Relaxed structures from a DFT study of these cases:
- an O vacancy with added N near the interface of SiO2 on Si(001) (model 3)
- an O vacancy near the interface of SiO2 on Si(001) (model 3)

They can include metastable forms and reference structures, such as a clean host or a free molecule. Learned potentials proposed many of the starting structures, and made any amorphous part.

A periodic cell (H6NO68Si133, charge +1), relaxed in HSE06:
208
Lattice="10.8886 0 0 0 10.8886 0 0.5359 0.1607 30.0152" pbc="T T T"
O 2.83 8.193 0.164
O 8.324 2.711 0.273
Si 4.433 4.123 0.641
Si 1.674 7.106 0.616
Si 3.952 9.313 0.626
Si 1.305 1.288 0.724
Si 7.262 1.562 0.788
Si 7.48 7.38 0.797
Si 9.167 9.107 0.765
Si 9.436 3.778 0.857
Si 2.842 5.419 1.852
Si 2.841 0.025 1.975
Si 8.335 5.52 1.999
Si 0.112 8.208 1.986
Si 5.593 8.211 1.95
Si 5.69 2.773 2.068
Si 8.316 10.848 2.111
Si 0.057 2.615 2.183
Si 4.237 1.385 3.329
Si 1.505 4.089 3.317
Si 4.236 6.766 3.269
Si 6.993 4.162 3.417
Si 9.732 6.793 3.39
Si 1.473 9.567 3.361
Si 6.853 9.567 3.412
Si 9.645 1.269 3.53
Si 2.867 8.149 4.644
Si 2.867 2.74 4.686
Si 0.182 5.431 4.737
Si 5.564 5.469 4.728
Si 8.29 8.169 4.69
Si 5.542 0.042 4.763
Si 8.305 2.737 4.768
Si 0.159 10.849 4.823
Si 1.519 1.384 6.088
Si 6.924 1.389 6.11
Si 4.213 4.093 6.074
Si 9.696 4.078 6.097
Si 1.533 6.81 6.069
Si 6.938 6.824 6.076
Si 4.189 9.518 6.061
Si 9.637 9.496 6.108
Si 5.565 2.744 7.444
Si 8.305 5.444 7.415
Si 0.135 8.141 7.425
Si 5.571 8.183 7.431
Si 2.851 10.887 7.428
Si 8.292 10.895 7.449
Si 0.154 2.721 7.46
Si 2.87 5.45 7.451
Si 4.213 1.364 8.777
Si 9.665 1.361 8.811
Si 1.511 4.08 8.816
Si 6.946 4.093 8.785
Si 4.226 6.82 8.812
Si 9.666 6.787 8.781
Si 1.474 9.53 8.774
Si 6.922 9.538 8.805
Si 11.018 5.437 10.146
Si 8.299 8.15 10.122
Si 2.835 8.195 10.142
Si 5.555 10.914 10.146
Si 2.874 2.703 10.161
Si 8.294 2.732 10.153
Si 5.607 5.453 10.151
Si 11.015 10.865 10.158
Si 1.514 1.32 11.508
Si 6.92 1.37 11.505
Si 4.249 4.082 11.495
Si 9.654 4.096 11.512
Si 1.469 6.824 11.489
Si 6.966 6.808 11.521
Si 9.634 9.499 11.498
Si 4.18 9.574 11.504
Si 11.018 2.684 12.794
Si 2.887 5.484 12.788
Si 5.574 8.214 12.79
Si 8.24 10.838 12.827
Si 5.608 2.751 12.898
Si 8.332 5.465 12.918
Si 10.964 8.132 12.877
Si 2.825 10.868 12.954
Si 9.642 1.298 14.098
Si 1.49 4.103 14.069
Si 4.261 6.858 14.139
Si 6.88 9.503 14.231
Si 4.265 1.351 14.267
Si 6.998 4.102 14.284
Si 1.442 9.409 14.268
Si 9.646 6.826 14.352
Si 3.167 3.114 15.353
Si 8.385 2.652 15.528
Si 5.518 5.462 15.532
Si 10.95 10.842 15.508
Si 11.122 5.392 15.557
Si 2.849 8.033 15.6
Si 5.565 10.865 15.644
Si 8.159 8.155 15.68
N 4.189 4.373 15.986
O 1.143 1.05 16.184
Si 10.074 3.714 16.775
Si 7.164 1.196 16.899
Si 3.982 9.611 16.881
Si 9.315 9.8 16.947
Si 1.811 6.388 17.018
O 2.479 3.02 17.098
Si 6.692 6.976 17.195
Si 0.908 2.228 17.265
Si 3.418 4.518 17.503
H 3.022 10.545 17.531
O 8.262 10.974 17.474
O 6.387 2.143 18.002
H 9.651 4.121 18.128
O 0.984 7.097 18.231
O 9.962 8.993 18.22
Si 5.298 8.495 18.394
O 4.609 4.196 18.554
O 0.594 1.504 18.663
Si 6.049 3.445 18.914
O 7.316 4.457 18.856
O 9.407 6.45 18.867
Si 10.52 7.638 18.937
Si 7.839 6.003 19.097
O 5.964 9.74 19.248
O 4.656 7.49 19.531
Si 10.987 1.241 20.192
O 9.375 1.138 20.427
O 5.815 2.96 20.411
O 10.957 8.063 20.428
O 0.712 10.694 20.643
O 7.676 6.256 20.701
Si 5.665 10.324 20.741
O 4.633 0.674 20.831
O 0.631 2.519 20.978
O 3.235 2.849 21.082
Si 4.538 7.606 21.156
Si 4.696 2.221 21.309
O 7.065 10.874 21.291
Si 10.926 9.392 21.354
O 1.616 4.887 21.495
O 3.017 7.217 21.521
Si 8.615 0.251 21.579
O 4.977 9.112 21.571
O 9.366 9.713 21.631
Si 1.815 3.28 21.749
O 5.495 6.59 21.947
Si 6.995 6.045 22.168
Si 2.33 6.036 22.389
O 6.964 4.487 22.619
O 0.803 9.122 22.736
O 5.217 2.441 22.819
O 8.74 0.982 23.001
O 3.486 5.232 23.175
O 1.663 2.801 23.269
O 7.705 6.9 23.342
O 1.331 6.672 23.471
Si 6.212 3.447 23.621
Si 0.651 8.058 23.945
H 2.096 3.266 23.991
O 9.996 7.755 24.204
Si 8.137 1.192 24.483
O 7.237 2.535 24.458
O 5.357 4.316 24.68
Si 3.959 5.108 24.704
Si 8.58 7.193 24.68
O 7.252 10.779 24.911
O 4.119 6.57 25.339
O 1.328 8.638 25.269
O 2.781 4.226 25.386
O 9.387 1.437 25.472
O 8.76 5.803 25.502
O 7.943 8.332 25.645
O 5.45 8.849 25.753
H 2.824 10.592 25.842
Si 6.91 9.551 25.924
O 0.787 2.699 26.206
Si 4.563 7.669 26.443
Si 2.136 9.434 26.422
Si 10.175 2.228 26.635
Si 2.062 3.564 26.675
O 9.355 3.593 26.967
Si 8.989 5.177 26.979
O 3.236 8.386 27.029
O 3.151 2.605 27.373
O 5.313 4.155 27.438
O 6.963 10.189 27.419
O 1.097 9.953 27.55
O 5.405 6.841 27.563
O 1.663 4.768 27.659
O 10.21 6.003 27.681
O 5.412 1.447 27.761
O 7.62 5.377 27.808
O 10.339 1.168 27.855
Si 4.606 2.817 28.036
Si 6.043 5.451 28.11
Si 6.183 0.222 28.5
Si 0.585 5.527 28.583
Si 11.034 10.768 28.569
O 9.945 9.745 29.209
O 1.371 6.732 29.318
O 5.129 10.177 29.306
H 7.744 7.287 29.38
O 7.233 0.908 29.509
O 4.451 3.116 29.62
O 10.897 4.467 29.645
O 5.803 5.355 29.717
H 2.41 2.407 29.791
O 0.981 0.373 29.856

A periodic cell (H6NO68Si133, charge +1), relaxed in HSE06:
208
Lattice="10.8886 0 0 0 10.8886 0 0.5359 0.1607 30.0152" pbc="T T T"
O 2.805 8.195 0.178
O 8.297 2.718 0.276
Si 4.412 4.117 0.647
Si 1.653 7.103 0.625
Si 3.925 9.316 0.645
Si 1.289 1.288 0.729
Si 7.239 1.565 0.795
Si 7.456 7.392 0.806
Si 9.149 9.115 0.774
Si 9.415 3.783 0.852
Si 2.824 5.421 1.864
Si 2.82 0.034 1.991
Si 8.313 5.528 2.002
Si 0.091 8.214 1.996
Si 5.571 8.219 1.966
Si 5.668 2.777 2.08
Si 8.297 10.857 2.123
Si 10.919 2.618 2.182
Si 4.212 1.394 3.344
Si 1.476 4.095 3.323
Si 4.21 6.778 3.284
Si 6.964 4.179 3.428
Si 9.704 6.804 3.398
Si 1.446 9.582 3.374
Si 6.83 9.581 3.425
Si 9.62 1.287 3.544
Si 2.836 2.75 4.697
Si 0.155 5.443 4.745
Si 5.536 5.487 4.749
Si 2.842 8.169 4.657
Si 8.265 8.183 4.702
Si 5.52 0.057 4.778
Si 8.279 2.758 4.782
Si 0.136 10.871 4.84
Si 1.492 1.407 6.118
Si 6.896 1.41 6.123
Si 4.172 4.106 6.085
Si 9.665 4.104 6.115
Si 1.502 6.83 6.075
Si 6.912 6.848 6.098
Si 4.164 9.539 6.079
Si 9.611 9.518 6.117
Si 8.28 5.473 7.442
Si 10.996 8.163 7.434
Si 5.534 2.769 7.454
Si 11.008 2.753 7.487
Si 2.824 5.466 7.46
Si 5.544 8.211 7.455
Si 2.834 10.911 7.456
Si 8.267 10.917 7.46
Si 4.191 1.403 8.807
Si 9.628 1.389 8.828
Si 6.909 4.119 8.8
Si 4.199 6.82 8.809
Si 9.634 6.834 8.808
Si 1.454 9.54 8.785
Si 6.898 9.577 8.831
Si 1.446 4.137 8.855
Si 2.809 8.174 10.137
Si 5.553 0.079 10.183
Si 2.844 2.77 10.163
Si 8.243 2.757 10.172
Si 5.581 5.481 10.174
Si 10.944 5.494 10.218
Si 8.267 8.188 10.158
Si 10.993 10.89 10.152
Si 4.191 9.543 11.45
Si 1.484 1.375 11.47
Si 4.218 4.127 11.528
Si 9.609 9.555 11.515
Si 6.897 1.438 11.592
Si 9.523 4.152 11.562
Si 6.938 6.828 11.558
Si 1.447 6.857 11.553
Si 10.969 2.755 12.735
Si 5.584 8.254 12.818
Si 2.848 10.876 12.809
Si 2.879 5.511 12.859
Si 10.925 8.2 12.905
Si 8.264 10.908 12.888
Si 5.543 2.826 12.984
Si 8.162 5.463 13.061
Si 9.616 1.48 14.14
Si 1.477 4.057 14.057
Si 4.267 1.254 14.192
Si 4.185 6.999 14.175
Si 1.421 9.617 14.183
Si 9.642 6.811 14.337
Si 6.914 9.541 14.261
Si 6.673 4.226 14.567
Si 2.71 2.512 15.333
Si 11.078 0.226 15.487
Si 11.151 5.404 15.517
Si 2.785 8.299 15.511
Si 8.297 2.771 15.6
Si 8.26 8.206 15.658
Si 5.628 10.911 15.692
Si 5.127 5.842 15.966
O 1.389 1.488 16.188
Si 1.988 6.469 16.733
Si 10.022 3.823 16.801
N 3.489 5.455 16.801
Si 4.017 9.693 16.907
Si 9.557 9.802 16.871
Si 7.346 1.125 16.986
Si 3.438 3.769 17.18
Si 6.778 7.144 17.262
O 8.451 10.878 17.443
Si 0.82 2.426 17.541
H 3.105 10.667 17.575
O 4.915 3.508 17.811
O 10.29 8.905 18.021
O 2.134 3.261 18.077
H 9.611 4.281 18.134
O 1.188 6.888 18.134
O 6.873 1.901 18.342
Si 5.347 8.579 18.429
O 11.164 1.315 18.568
Si 6.209 3.306 18.794
O 7.325 4.494 18.752
O 9.491 6.471 18.811
Si 10.736 7.537 18.808
Si 7.913 6.018 19.058
O 6.002 9.816 19.288
O 4.691 7.547 19.527
Si 10.876 1.185 20.174
O 5.636 3.204 20.278
O 11.108 8.029 20.301
O 9.293 1.087 20.523
O 0.673 10.681 20.638
O 4.688 0.78 20.739
O 7.744 6.233 20.666
O 0.59 2.528 20.798
Si 5.643 10.375 20.773
O 3.164 2.85 21.091
Si 4.537 7.648 21.146
Si 4.665 2.323 21.224
Si 10.935 9.316 21.27
O 1.565 4.899 21.487
O 3.037 7.184 21.504
O 9.347 9.569 21.504
O 7.028 10.809 21.453
O 4.862 9.187 21.555
Si 8.603 11.002 21.64
Si 1.717 3.28 21.672
O 5.56 6.684 21.925
Si 7.04 6.079 22.132
Si 2.339 6.013 22.375
O 6.981 4.526 22.592
O 5.249 2.491 22.713
O 0.773 9.061 22.674
O 8.838 0.749 23.094
O 3.502 5.194 23.139
O 1.469 2.783 23.178
O 7.766 6.917 23.312
O 1.377 6.665 23.487
Si 6.24 3.452 23.56
H 1.92 3.204 23.915
Si 0.673 8.051 23.93
O 7.287 2.501 24.326
O 10.035 7.733 24.26
Si 8.14 1.138 24.496
O 5.368 4.263 24.654
Si 3.966 5.057 24.674
Si 8.594 7.194 24.682
O 7.185 10.791 24.962
O 1.368 8.71 25.207
O 4.13 6.516 25.324
O 2.775 4.186 25.353
O 9.348 1.423 25.524
O 8.732 5.801 25.509
O 7.936 8.34 25.628
O 5.431 8.813 25.759
Si 6.88 9.531 25.944
H 2.875 10.602 25.925
O 0.772 2.69 26.193
Si 4.543 7.625 26.431
Si 2.145 9.433 26.426
Si 10.166 2.226 26.652
Si 2.051 3.557 26.656
O 9.354 3.597 26.98
Si 8.977 5.178 26.986
O 3.207 8.332 27.012
O 3.134 2.605 27.375
O 5.313 4.134 27.44
O 6.931 10.15 27.449
O 1.079 9.928 27.543
O 1.643 4.767 27.633
O 5.384 6.815 27.564
O 10.198 6.01 27.682
O 5.391 1.431 27.767
O 7.612 5.371 27.823
O 10.355 1.174 27.876
Si 4.59 2.805 28.04
Si 6.032 5.434 28.115
Si 6.159 0.209 28.515
Si 0.574 5.521 28.576
Si 11.036 10.758 28.573
O 9.936 9.75 29.218
O 1.363 6.717 29.323
O 5.097 10.181 29.326
H 7.711 7.302 29.39
O 7.21 0.903 29.521
O 4.433 3.11 29.623
O 10.879 4.462 29.636
O 5.787 5.343 29.722
H 2.381 2.416 29.799
O 0.999 0.349 29.855

A periodic cell (H6NO68Si133, net moment 1 μB), relaxed in HSE06:
208
Lattice="10.8886 0 0 0 10.8886 0 0.5359 0.1607 30.0152" pbc="T T T"
O 2.836 8.191 0.162
O 8.334 2.711 0.266
Si 4.434 4.118 0.643
Si 1.681 7.103 0.616
Si 3.954 9.312 0.637
Si 1.312 1.282 0.723
Si 7.271 1.563 0.785
Si 7.486 7.381 0.798
Si 9.174 9.104 0.768
Si 9.444 3.778 0.855
Si 2.849 5.419 1.852
Si 2.848 0.026 1.98
Si 8.345 5.52 1.997
Si 0.121 8.208 1.986
Si 5.601 8.211 1.953
Si 5.701 2.773 2.064
Si 8.326 10.85 2.108
Si 0.067 2.616 2.179
Si 4.252 1.385 3.326
Si 1.515 4.09 3.314
Si 4.246 6.765 3.27
Si 7.004 4.162 3.415
Si 9.745 6.793 3.388
Si 1.483 9.566 3.364
Si 6.866 9.569 3.411
Si 9.658 1.27 3.529
Si 2.881 8.152 4.645
Si 2.886 2.746 4.677
Si 0.196 5.434 4.736
Si 5.578 5.47 4.728
Si 8.305 8.173 4.686
Si 5.558 0.045 4.762
Si 8.319 2.74 4.767
Si 0.174 10.855 4.825
Si 1.545 1.394 6.08
Si 6.94 1.392 6.109
Si 4.227 4.093 6.074
Si 9.712 4.082 6.095
Si 1.547 6.812 6.07
Si 6.955 6.828 6.072
Si 4.206 9.521 6.059
Si 9.653 9.499 6.105
Si 5.583 2.747 7.444
Si 2.885 5.453 7.449
Si 8.324 5.452 7.413
Si 0.152 8.148 7.425
Si 5.591 8.187 7.427
Si 2.874 10.899 7.423
Si 8.312 10.899 7.447
Si 0.184 2.732 7.451
Si 4.239 1.365 8.783
Si 9.703 1.367 8.79
Si 1.526 4.094 8.822
Si 6.965 4.1 8.779
Si 4.245 6.823 8.803
Si 9.684 6.794 8.784
Si 1.495 9.545 8.761
Si 6.943 9.54 8.803
Si 8.341 2.743 10.119
Si 5.618 5.453 10.147
Si 2.86 8.211 10.117
Si 8.318 8.155 10.128
Si 2.896 2.712 10.155
Si 11.041 5.461 10.159
Si 5.593 10.919 10.151
Si 11.037 10.873 10.154
Si 1.537 1.33 11.5
Si 7.002 1.374 11.474
Si 4.267 4.079 11.499
Si 9.666 4.109 11.509
Si 6.977 6.809 11.521
Si 1.492 6.876 11.483
Si 9.66 9.505 11.5
Si 4.207 9.568 11.493
Si 5.66 2.733 12.846
Si 11.03 2.694 12.78
Si 2.893 5.498 12.767
Si 5.586 8.206 12.801
Si 8.283 10.844 12.832
Si 8.336 5.469 12.925
Si 10.987 8.162 12.892
Si 2.851 10.86 12.928
Si 1.459 4.154 14.038
Si 9.679 1.312 14.115
Si 4.342 1.316 14.181
Si 4.265 6.847 14.152
Si 6.901 9.51 14.228
Si 6.984 4.104 14.285
Si 1.466 9.446 14.291
Si 9.66 6.836 14.351
Si 3.443 3.325 14.795
Si 8.398 2.671 15.514
Si 5.502 5.448 15.571
Si 11.127 5.417 15.564
Si 2.847 8.027 15.605
Si 5.586 10.866 15.638
Si 11.013 10.91 15.562
Si 8.185 8.174 15.677
N 4.171 4.332 16.002
O 1.184 1.108 16.26
Si 10.084 3.724 16.761
Si 7.178 1.214 16.889
Si 3.999 9.611 16.869
Si 9.345 9.828 16.947
Si 1.849 6.356 17.031
Si 6.709 6.984 17.191
Si 0.919 2.277 17.367
O 8.267 0.095 17.471
Si 3.337 4.392 17.507
H 3.045 10.546 17.523
O 2.324 3.092 17.667
O 6.403 2.159 17.995
H 9.599 4.176 18.077
O 0.988 7.09 18.226
O 9.964 8.995 18.223
Si 5.309 8.495 18.391
O 4.622 4.233 18.52
O 0.357 1.433 18.638
Si 6.027 3.464 18.894
O 7.311 4.463 18.887
O 9.408 6.454 18.883
Si 10.529 7.635 18.925
Si 7.839 6.007 19.095
O 5.968 9.727 19.279
O 4.65 7.489 19.522
Si 10.888 1.224 20.189
O 5.779 2.959 20.39
O 10.953 8.057 20.427
O 9.287 1.118 20.489
O 7.667 6.276 20.705
O 0.646 10.698 20.67
O 4.608 0.667 20.829
Si 5.626 10.306 20.761
O 0.585 2.507 20.94
O 3.2 2.834 21.101
Si 4.508 7.592 21.139
Si 4.67 2.218 21.29
Si 10.89 9.377 21.356
O 7.008 10.828 21.388
O 1.572 4.867 21.494
O 2.989 7.185 21.498
Si 8.565 0.203 21.628
O 4.908 9.102 21.578
Si 1.763 3.256 21.725
O 9.323 9.666 21.651
O 5.472 6.59 21.947
Si 6.975 6.048 22.157
Si 2.3 6.013 22.372
O 6.949 4.488 22.611
O 0.776 9.112 22.74
O 5.205 2.435 22.803
O 8.736 0.924 23.053
O 1.586 2.784 23.25
O 3.461 5.217 23.162
O 7.676 6.893 23.351
O 1.317 6.659 23.467
Si 6.196 3.441 23.601
Si 0.633 8.042 23.939
H 2.045 3.237 23.962
O 9.979 7.737 24.207
O 7.223 2.534 24.449
Si 8.11 1.185 24.509
O 5.339 4.306 24.668
Si 3.941 5.094 24.685
Si 8.559 7.185 24.678
O 7.208 10.787 24.948
O 4.102 6.553 25.334
O 1.305 8.619 25.271
O 2.766 4.21 25.374
O 9.35 1.435 25.513
O 8.745 5.8 25.509
O 7.928 8.329 25.645
O 5.431 8.836 25.762
H 2.82 10.565 25.823
Si 6.889 9.539 25.938
O 0.777 2.688 26.213
Si 4.544 7.65 26.438
Si 2.123 9.418 26.413
Si 10.165 2.227 26.653
Si 2.056 3.557 26.669
O 9.356 3.599 26.985
Si 8.986 5.182 26.986
O 3.216 8.366 27.027
O 3.15 2.605 27.37
O 5.322 4.143 27.435
O 6.951 10.164 27.44
O 1.095 9.958 27.541
O 1.659 4.767 27.646
O 5.391 6.826 27.558
O 10.21 6.009 27.684
O 5.408 1.438 27.76
O 7.619 5.382 27.817
O 10.34 1.171 27.875
Si 4.605 2.811 28.035
Si 6.04 5.444 28.109
Si 6.18 0.217 28.508
Si 0.588 5.527 28.58
Si 11.037 10.764 28.574
O 9.95 9.737 29.207
O 1.38 6.729 29.313
O 5.123 10.185 29.318
H 7.748 7.29 29.381
O 7.237 0.912 29.504
O 4.452 3.112 29.617
O 10.904 4.466 29.639
O 5.8 5.351 29.714
H 2.408 2.394 29.779
O 0.991 0.358 29.859

A periodic cell (H6NO68Si133, charge -1), relaxed in HSE06:
208
Lattice="10.8886 0 0 0 10.8886 0 0.5359 0.1607 30.0152" pbc="T T T"
O 2.827 8.179 0.176
O 8.324 2.701 0.271
Si 4.412 4.113 0.641
Si 1.674 7.088 0.627
Si 3.944 9.303 0.649
Si 1.297 1.273 0.727
Si 7.254 1.557 0.789
Si 7.471 7.374 0.798
Si 9.159 9.099 0.763
Si 9.439 3.766 0.857
Si 2.838 5.408 1.87
Si 2.832 0.017 1.986
Si 8.334 5.511 1.993
Si 0.103 8.196 1.983
Si 5.59 8.202 1.964
Si 5.678 2.765 2.063
Si 8.307 10.839 2.11
Si 0.055 2.605 2.187
Si 4.232 1.376 3.337
Si 1.501 4.077 3.332
Si 4.235 6.757 3.282
Si 6.987 4.154 3.411
Si 9.726 6.783 3.392
Si 1.463 9.555 3.364
Si 6.851 9.559 3.424
Si 9.639 1.258 3.531
Si 2.861 8.145 4.649
Si 2.865 2.728 4.702
Si 0.175 5.424 4.745
Si 5.568 5.46 4.735
Si 8.289 8.159 4.7
Si 5.539 0.035 4.773
Si 8.299 2.73 4.767
Si 0.152 10.837 4.827
Si 1.511 1.366 6.098
Si 6.922 1.386 6.117
Si 4.218 4.084 6.083
Si 9.689 4.067 6.103
Si 1.529 6.806 6.074
Si 6.939 6.814 6.09
Si 4.182 9.511 6.07
Si 9.638 9.486 6.119
Si 2.871 5.449 7.448
Si 8.307 5.432 7.433
Si 0.137 8.135 7.442
Si 5.565 8.176 7.439
Si 2.845 10.876 7.446
Si 0.146 2.708 7.467
Si 5.57 2.739 7.461
Si 8.292 10.89 7.453
Si 4.205 1.364 8.786
Si 9.657 1.352 8.827
Si 1.514 4.075 8.802
Si 6.951 4.086 8.815
Si 4.224 6.81 8.822
Si 9.675 6.774 8.796
Si 1.477 9.516 8.804
Si 6.915 9.541 8.805
Si 8.289 8.144 10.112
Si 2.877 2.724 10.163
Si 8.295 2.72 10.19
Si 5.597 5.447 10.171
Si 11.036 5.414 10.153
Si 2.842 8.172 10.173
Si 5.551 10.918 10.152
Si 11.019 10.871 10.175
Si 1.519 1.356 11.507
Si 6.878 1.386 11.54
Si 4.248 4.081 11.534
Si 9.688 4.076 11.536
Si 1.506 6.759 11.518
Si 6.96 6.811 11.523
Si 9.625 9.484 11.482
Si 4.192 9.575 11.515
Si 10.957 8.08 12.818
Si 5.57 8.204 12.813
Si 8.213 10.826 12.799
Si 11.072 2.71 12.863
Si 2.914 5.441 12.894
Si 8.326 5.445 12.89
Si 2.854 10.924 12.924
Si 5.565 2.76 12.977
Si 9.602 1.299 14.048
Si 1.443 9.432 14.096
Si 1.57 4.057 14.241
Si 4.28 6.879 14.216
Si 6.878 9.514 14.247
Si 6.978 4.158 14.311
Si 9.658 6.774 14.307
Si 4.187 1.408 14.368
Si 10.874 10.717 15.359
Si 8.386 2.677 15.493
Si 2.785 8.154 15.502
Si 11.124 5.426 15.581
Si 5.758 5.712 15.638
Si 8.241 8.158 15.62
Si 5.568 10.898 15.659
Si 3.078 2.993 15.766
O 1.036 0.835 16.1
Si 10.131 3.653 16.721
Si 7.267 1.156 16.885
Si 4.207 4.656 16.921
Si 1.823 6.553 16.937
Si 3.992 9.604 16.856
Si 9.376 9.729 16.866
Si 0.826 1.999 17.201
O 2.352 2.541 17.218
Si 6.894 7.098 17.238
O 8.338 10.899 17.355
N 3.047 5.646 17.516
H 3.107 10.549 17.591
O 5.106 3.93 18.087
H 9.71 4.019 18.086
O 1 7.324 18.128
O 6.839 1.962 18.237
O 9.889 9.019 18.251
Si 5.362 8.512 18.363
O 11.175 1.253 18.537
Si 6.367 3.371 18.871
O 7.604 4.43 18.932
Si 10.574 7.711 18.929
O 9.545 6.449 18.965
Si 7.98 6.008 19.121
O 5.959 9.814 19.212
O 4.811 7.515 19.556
Si 10.917 1.257 20.119
O 5.88 3.096 20.379
O 11.016 8.147 20.43
O 9.335 1.206 20.512
O 4.659 0.787 20.749
O 0.681 2.609 20.68
O 7.696 6.311 20.715
Si 5.649 10.402 20.688
O 0.692 10.79 20.727
O 3.277 2.974 21.008
Si 4.586 7.68 21.145
Si 4.734 2.338 21.208
O 7.039 10.897 21.324
O 1.601 4.969 21.414
Si 10.924 9.454 21.365
O 3.06 7.276 21.497
O 4.933 9.217 21.542
Si 8.587 0.266 21.606
Si 1.803 3.351 21.555
O 9.351 9.733 21.642
O 5.535 6.717 22.026
Si 7.022 6.114 22.171
Si 2.338 6.088 22.312
O 6.972 4.562 22.654
O 5.217 2.512 22.752
O 0.777 9.184 22.77
O 8.713 0.961 23.054
O 1.552 2.824 23.061
O 3.469 5.265 23.128
O 1.344 6.716 23.416
O 7.771 6.944 23.351
Si 6.191 3.492 23.592
H 1.993 3.251 23.798
Si 0.68 8.087 23.94
O 10.048 7.77 24.302
Si 8.078 1.211 24.501
O 7.193 2.562 24.453
O 5.315 4.33 24.667
Si 3.915 5.117 24.656
Si 8.607 7.222 24.702
O 7.181 10.809 24.946
O 2.732 4.221 25.324
O 4.061 6.56 25.348
O 1.403 8.65 25.255
O 9.313 1.447 25.519
O 8.752 5.828 25.533
O 7.948 8.364 25.656
O 5.439 8.822 25.749
Si 6.883 9.553 25.931
H 2.858 10.612 25.903
O 0.764 2.678 26.174
Si 4.546 7.649 26.439
Si 2.158 9.44 26.438
Si 10.156 2.229 26.642
Si 2.037 3.562 26.62
O 9.369 3.611 26.99
Si 8.985 5.19 26.999
O 3.246 8.388 27.064
O 3.135 2.621 27.334
O 5.322 4.134 27.433
O 6.926 10.172 27.436
O 5.397 6.818 27.55
O 1.089 9.946 27.548
O 1.627 4.759 27.612
O 10.195 6.018 27.718
O 5.372 1.432 27.771
O 7.615 5.367 27.83
O 10.346 1.171 27.863
Si 4.579 2.815 28.025
Si 6.034 5.435 28.11
Si 6.158 0.217 28.512
Si 0.585 5.511 28.582
Si 11.028 10.76 28.571
O 9.932 9.739 29.202
O 1.394 6.699 29.317
O 5.113 10.177 29.329
H 7.723 7.289 29.382
O 7.218 0.917 29.5
O 4.41 3.125 29.605
O 10.91 4.441 29.64
O 5.781 5.346 29.713
H 2.388 2.377 29.773
O 0.972 0.35 29.864
